Calculated properties

Q: What does r2SCAN+rVV10 give for Pb5Ti4O13 (C2, #5)?
A: The E_form is -2.47 eV per atom.

Task: estimate the HSE06 result for OsNb8Mo3O32 (P1).
Answer: E_form -2.32 eV per atom

Task: estimate the r2SCAN result for LiRh3Ga2 (Cmmm, #65).
Answer: E_form -0.64 eV per atom

Task: estimate the r2SCAN result for Ba2Cu3Ag14 (R-3m, #166).
Answer: E_form -0.07 eV per atom

Task: estimate the HSEsol result for Ag4PbMg7Ga4Se16 (P1, #1).
Answer: E_form -0.90 eV per atom

Q: What does r2SCAN give for SrCuSi (P63/mmc, #194)?
A: The E_form is -0.38 eV per atom.

Q: What does r2SCAN give for Fe2Co9Ru (P-3m1)?
A: The E_form is 0.03 eV per atom.

Task: estimate the r2SCAN+rVV10 result for NaCr4Ru(CO)20(C2HNF2)3(CN)F2 (P1, #1).
Answer: E_form -0.74 eV per atom

Task: estimate the r2SCAN result for CaGa2O4 (P21/c, #14).
Answer: E_form -2.44 eV per atom

Q: What does r2SCAN give for LiAlSn2F12 (P-31c, #163)?
A: The E_form is -3.04 eV per atom.

Q: What does r2SCAN give for Ta5CN4 (P63/mmc, #194)?
A: The E_form is -1.18 eV per atom.

Q: What does r2SCAN give for V2B5 (R-3m)?
A: The E_form is -0.57 eV per atom.

Task: estimate the r2SCAN+rVV10 result for Eu4As2O (I4/mmm, #139).
Answer: E_form -1.90 eV per atom

Task: estimate the HSEsol result for BeAlGeN3 (P-421m, #113).
Answer: E_form -1.01 eV per atom

Task: estimate the HSE06+D3 result for CaGa2Te4 (R-3m).
Answer: E_form -0.71 eV per atom

Q: What does r2SCAN give for LiTcO4 (P-1)?
A: The E_form is -1.79 eV per atom.

Task: estimate the r2SCAN result for In36GaBi35O (Cm, #8).
Answer: E_form -0.05 eV per atom

Q: What does HSE06 give for Lu2Ge2O7 (P41212, #92)?
A: The E_form is -2.68 eV per atom.

Task: estimate the r2SCAN+rVV10 result for 2H-VSe2 (P63/mmc).
Answer: E_form -0.85 eV per atom

Q: What does optB86b-vdW give for SnGeCl2F4 (Cm)?
A: The E_form is -1.98 eV per atom.

Q: What does r2SCAN give for Sr5Mg24Ge18 (Cmmm, #65)?
A: The E_form is -0.41 eV per atom.

Task: estimate the r2SCAN result for Ni6Ge3Sb (C2).
Answer: E_form -0.26 eV per atom

Task: estimate the r2SCAN result for Mn2SiB2 (Cmmm, #65).
Answer: E_form -0.30 eV per atom

Task: estimate the r2SCAN+rVV10 result for BiTaSe2 (P-6m2, #187).
Answer: E_form -0.67 eV per atom